Computed values

We ran r2SCAN on the (110) surface of YZr4Ru5 (P4/mmm) (6.9 Å film) and found that its E_surf is 2.26 J/m^2. We ran PBEsol on a neutral Mo-on-Ta antisite in Ta2NbMo3 (P4/mmm) (24-atom cell) and found that its electronic DOS in a window of about ±0.4 eV centered on the Fermi energy is 0.659 states/eV per atom. We ran SevenNet-0 (machine-learned potential) on Y2Sb (I4/mmm) and found that its bulk elastic modulus is 60 GPa. When the (100) face of ordered Mg₀.₂Zn₀.₈Se (I-4, tetragonal) (18.0 Å thick film) is calculated with HSE06, the calculated direct band gap is 2.034 eV. When the (110) face of ordered HgSe₀.₅Te₀.₅ (I-42d, tetragonal) (4.5 Å thick film) is calculated with WC, the EA is 3.75 eV. When the (100) face of LaSeCl (Pnma, orthorhombic) (7.5 Å thick film) is calculated with LDA, the calculated direct band gap is 1.728 eV. When the (001) surface of UB12 (Fm-3m) (3.7 Å film) is calculated with HISS, the workfunction is 5.31 eV. In experiments on UB12 (Fm-3m), the work function is 2.89 eV (extrapolated to 0 K from linear high-temperature dependence). We ran PBEsol on cobalt sulfarsenide (P2₁3, cubic) and found that its threshold energy for strong absorption (10 per micrometer) is 1.347 eV, its reflectance at 589 nm is 54.26 %, its index of refraction n for 589 nm light is 5.092, its optical extinction coefficient at a wavelength of 589 nm is 2.723, its index of refraction n for 193 nm light is 1.194 and its optical extinction coefficient at a wavelength of 193 nm is 2.040. When V3AlN (Cmcm) is calculated with PBEsol+DMFT, the maximum PM-phase persistent d-shell moment is 0.268 Bohr magnetons, the largest instantaneous d-electron local moment is 1.863 Bohr magnetons and the m*/m_band is 1.359. We ran r2SCAN on a substitutional lead impurity at the indium site (PbIn) (4-fold site) in Ni₃In₇ (Im-3m, cubic) (1-in-28 replacement) and found that its substitution energy is 0.43 eV. We ran r2SCAN on the (110) face of Au₂Cu₈Ge (C2/m, monoclinic) (9.6 Å thick film) and found that its electronic DOS in a window of about ±0.2 eV centered on the Fermi energy is 0.365 states/eV per atom. When HfTi₃Mo₄C₈ (P2/m, monoclinic) is calculated with HSE06, the electronic DOS in a window of about ±0.4 eV centered on the Fermi energy is 0.251 states/eV per atom.